Calculations on the (Hᵢ–N_O) defect complex in HfO₂ (hafnium oxide) [Pca2₁] (charge +2, at a 3-fold site of O, C1 symmetry, local vibrational mode: the highest of 4, mainly a stretch of N-H) with HSE06 at r²SCAN's lattice yield a harmonic wavenumber of 3489 cm⁻¹.
With r²SCAN+rVV10, we obtain for the band of the symmetric Hf-N stretch of NH2 bonded to Hf (one mode per cell) at the reacting site after the step N-H* + N-Hf(NH2)3* → (N)2Hf(NH2)2* + NH3 (earlier: HfCl4 binds at N-H and loses Cl as HCl, then NH3 replaces the grafted group's Cl with NH2, releasing HCl (three times)) on AlN(10-10), with one NH2 on each top Al and one H on each top N (0.9 nm² cell) (remark: the product may have lower forms; less sure, as it couples to atoms that were held) a harmonic wavenumber of 574 cm⁻¹ and a harmonic band position after H → D exchange of 539 cm⁻¹.
Calculations on the band of the bend of SH bonded to three Mo (the lower in wavenumber of 2 such; one mode per cell) at the reacting site after the step H2S → SH* + H* (H2S dissociates at a bond to H) on Mo(110) with 0.5 ML O in threefold hollows, (2×1) (cell covering 1.1 square nanometres) with r²SCAN+rVV10 (remark: such values missed their lab check in r2SCAN+rVV10; the product may have lower forms) yield a harmonic wavenumber of 482 cm⁻¹ and a harmonic band position after H → D exchange of 359 cm⁻¹.
With r²SCAN+rVV10, we obtain for the band of the bend of OH bonded to In and Zn (the higher in wavenumber of 2 such; one mode per cell) at the reacting site after the step O-H* + O-AlMe2* → (O)2AlMe* + CH4 (earlier: AlMe3 monomer binds at O-H and loses Me as CH4) on InGaZnO₄ (amorphous, surface OH: 6.9 nm⁻²) (cell covering 1.2 square nanometres) (remark: such values missed their lab check in r2SCAN+rVV10; one small patch, and a learned potential made the glass; noisy force constants; the product may have lower forms) a harmonic wavenumber of 875 cm⁻¹ and a harmonic band position after H → D exchange of 646 cm⁻¹.
Calculations on the (N_O–N_O) defect complex in rhombohedral lanthanum aluminate [R3̄c] (charge +4, C1 symmetry, local vibrational mode: the only one, mainly a stretch of N-N) with HSE06 at r²SCAN's lattice (remark: its lab check passed, but had no case like this; the structure may be metastable in r2SCAN) yield a harmonic wavenumber of 2402 cm⁻¹.
With DFT-PBEsol, we obtain for the band of the symmetric Al-O stretch of OH bonded to two Al and Hf (mixed with the symmetric Hf-O stretch of OH bonded to Hf; one mode per cell) at the reacting site before the step O-H* + O-Hf(OH)3* → (O)2Hf(OH)2* + H2O (earlier: HfCl4 binds at O-H and loses Cl as HCl, then H2O replaces the grafted group's Cl with OH, releasing HCl (three times)) on hydroxyl-covered (0001) face of alpha-Al₂O₃ with 15.3 bridged OH groups/nm² (cell covering 1.4 square nanometres) (remark: such values missed their lab check in r2SCAN+rVV10; less sure, as it couples to atoms that were held) a harmonic wavenumber of 610 cm⁻¹.
Calculations on the (Mn_Ga–B_Ga) defect complex in GaN (gallium nitride) (charge -1, C1 symmetry, local vibrational mode: the 2nd highest of 7) with HSE06 at r²SCAN's lattice (remark: may lie within the host's longitudinal optical band) yield a harmonic wavenumber of 772 cm⁻¹.
With r²SCAN+rVV10, we obtain for a loss peak (mostly the N-H stretch of weakly hydrogen-bonded NH bonded to two Si) in the infrared difference spectrum (after less before, reacting groups only, field normal to the surface, 20 cm-1 line width) of the step N-H* + HfCl4 → N-HfCl3* + HCl on β-Si₃N₄(0001) (NH₂: 6.0 nm⁻², NH: 6.0 nm⁻²) (cell covering 1.5 square nanometres) (remark: such values missed their lab check in r2SCAN+rVV10; the product may have lower forms) a harmonic wavenumber of 3395 cm⁻¹.
With r²SCAN+rVV10, we obtain for the band of the rock of CH3 bonded to N (mixed with the antisymmetric N-C stretch of CH3 bonded to N; the 2nd highest in wavenumber of 3 such; 8 modes per cell) at the reacting site after the step Zn-O-H* + Hf(NMe2)4 → Zn-O-Hf(NMe2)3* + HNMe2 (earlier: ZnMe2 binds at O-H and loses Me as CH4, then H2O replaces the grafted group's Me with OH, releasing CH4) on hydroxylated α-cristobalite SiO₂(101) (single silanols, 4.9 OH/nm²) (cell covering 1.6 square nanometres) (remark: such values missed their lab check in r2SCAN+rVV10; the product may have lower forms) an intensity-weighted average harmonic wavenumber of 1126 cm⁻¹ and a harmonic band position after H → D exchange of 896 cm⁻¹.
Calculations on the (P_Si–N_O) defect complex in zircon-type ZrSiO₄ (charge 0, Cs symmetry, local vibrational mode: the highest of 2, mainly a stretch of P-N) with HSE06 at r²SCAN's lattice (remark: its lab check passed, but had no case like this) yield a harmonic wavenumber of 1186 cm⁻¹.
Calculations on the band of the skeletal bend at N bonded to two C and two Ru (mixed with the motion of the slab's own bonds; the 3rd highest in wavenumber of 3 such; one mode per cell) at the reacting site after the step Ti(NMe2)4 → Ti(NMe2)3* + NMe2* on Ru(0001) with 0.25 ML of O in hcp hollows, (2×2) (cell covering 1.0 square nanometres) with r²SCAN+rVV10 (remark: such values missed their lab check in r2SCAN+rVV10; the product may have lower forms) yield a harmonic wavenumber of 311 cm⁻¹ and a harmonic band position after H → D exchange of 281 cm⁻¹.
With rev-vdW-DF2, we obtain for the band of the bend of SnH bonded to three Si (2 modes per cell) at the reacting site after the step AsH3(g) → AsH2* + H* (at the two atoms of one dimer (bare Si and bare Sn)) on clean (2 × 1) Si(001) surface (cell covering 2.4 square nanometres) (remark: the product may have lower forms) an intensity-weighted average harmonic wavenumber of 434 cm⁻¹.
Calculations on the (Si_C–Si_C) defect complex in 4H-silicon carbide [P6₃mc] (4H polytype, charge 0, Cs symmetry, local vibrational mode: the 3rd highest of 5, in a phonon gap) with DFT (r2SCAN) (remark: its lab check passed, but had no case like this) yield a harmonic wavenumber of 675 cm⁻¹ and a harmonic frequency with the defect's ²⁸Si replaced by ³⁰Si of 665 cm⁻¹.
Calculations on the (Y_Ge–P_Ge) defect complex in alpha-quartz germanium dioxide (charge 0, C1 symmetry, local vibrational mode: the 4th highest of 9, mainly a stretch of O-P) with DFT (r2SCAN) (remark: its lab check passed, but had no case like this; may lie within the host's longitudinal optical band) yield a harmonic wavenumber of 1012 cm⁻¹.
With rev-vdW-DF2, we obtain for the band of the bend of GeH bonded to three Ge (2 modes per cell) beside the reacting site before the step SiH4(g) → SiH3* + H* (at two bonded surface atoms (bare Ge and bare Ge)) on otherwise H-passivated (110) surface of Ge (cell covering 1.4 square nanometres) an intensity-weighted average harmonic wavenumber of 547 cm⁻¹.
Calculations on the (Hᵢ–La_Hf) defect complex in HfSiO₄ (hafnium silicate) [I4₁/amd] (charge 0, C1 symmetry, local vibrational mode: the 3rd highest of 4, in a phonon gap) with RPBE at r²SCAN's lattice (remark: its lab check passed, but had no case like this) yield a harmonic frequency calculated in the 96-atom host supercell with one k-point of 810 cm⁻¹.